| Compound | Space group | System | Theory | Result |
|---|---|---|---|---|
| AlGaBN<sub>3</sub> | P3m1 | - | r2SCAN | lowest optical phonon at the zone centre (negative if imaginary) 146.5 cm⁻¹; mean electronic relative permittivity 4.843 |
| TiSiC<sub>2</sub> | P6<sub>3</sub>mc | (0001) in-plane biaxial strain of -3%, no out-of-plane cell relaxation | PBEsol | calculated band gap 0.77 eV |
| niobium vanadium oxide Nb<sub>3</sub>VO<sub>8</sub> | Cmmm | -1.2% axial strain in the [001] direction | PBEsol | volume 11.2 Å³ per atom |
| Hf2ZrSiSe8 | Amm2 | at 1 GPa | PBE+D3(BJ) | longest distance from Hf to its first shell of neighbours 2.764 Å; change in volume -3.115 % |